Simulation summary

trigonal SnSi₂Ge₃ in P3m1, #156, neutral silicon antisite on the germanium site (Si_Ge) (next to 4 Ge), 24-atom host supercell
functional: DFT (PBEsol)
remark: doubtful
density of states within about 0.4 eV of the Fermi level: 0.065 states/eV per atom

Ga3PAs2 in P63mc, (10-10) surface, 6.8 Å film
functional: DFT (PBEsol)
ionization energy: 5.01 eV

monoclinic HfTaSe₄ in C2/m, #12
functional: PBE+D3(BJ)
remark: without LO-TO splitting
highest zone-center phonon frequency: 244 cm-1

AuInTe2 in R3m, Br substituting for Te (next to 3 Au and 1 In), 1 in 14
functional: DFT-LDA
density of states within about 0.4 eV of the Fermi level: 0.229 states/eV per atom

monoclinic Hf₂ZrS₄Se₂ in C2/m, #12
functional: PBE+D3(BJ)
remark: doubtful
mean electronic relative permittivity: 10.60
long-wavelength refractive index (mean over directions): 3.255

monoclinic Ag₄OF in P2/m, #10
functional: r2SCAN meta-GGA
density of states within about 0.4 eV of the Fermi level: 0.236 states/eV per atom
energy of mixing from Ag2F and Ag2O in the P-3m1 structure: -16.04 meV/atom

monoclinic Ge₆Si in C2/m, #12, neutral vacant silicon site (Va_Si), 56-atom simulation cell, Si-rich chemical potentials
functional: DFT-LDA
remark: doubtful: it includes the strain energy of another functional's geometry
formation energy: 2.62 eV

tetragonal TiSnO₄ (100) surface in I4̄m2, #119, 5.8 Å thick film
functional: rigid-ion Morse (force field)
surface energy: 1.58 J/m2

tetragonal HfNbO₄ in P4̄m2, #115, zirconium dopant on a hafnium site (Zr_Hf), 1 in every 4 substituted
functional: DFT-LDA
remark: doubtful
density of states within about 0.4 eV of the Fermi level: 0.509 states/eV per atom

MgScAlO4 in R3m, (11-20) surface, 8.2 Å film
functional: PBE+D2
electron affinity: 2.05 eV

orthorhombic VB₂ in Cmmm, #65
functional: DFT (PBEsol)
density of states within about 0.4 eV of the Fermi level: 0.384 states/eV per atom
Drude plasma energy (mean over directions): 6.134 eV
resistivity times mean free path, ρλ (mean over directions): 7.155 10⁻¹⁶ Ω m²

hexagonal TaWS₄ in P6̄m2, #187
functional: r2SCAN+rVV10
density of states within about 0.4 eV of the Fermi level: 0.322 states/eV per atom

monoclinic ordered Mg₀.₂₅Cd₀.₂₅Zn₀.₅Te in Cm, #8
functional: DFT (PBE)
bulk modulus: 39 GPa

orthorhombic ordered Ge₀.₇₅Si₀.₂₅ in Pmn2₁, #31, boron dopant on a silicon site (B_Si), 1 in every 8 substituted
functional: PBE+D3(BJ)
remark: doubtful: it includes the strain energy of another functional's geometry
substitution energy: 0.71 eV

monoclinic NaHS (100) surface in P2₁/m, #11, 11.3 Å thick film
functional: r2SCAN meta-GGA
ionization energy: 5.17 eV

orthorhombic ordered Sn₀.₅Ge₀.₅O₂ in Cmmm, #65
functional: PBE0@PBE
theoretical smallest direct gap: 3.071 eV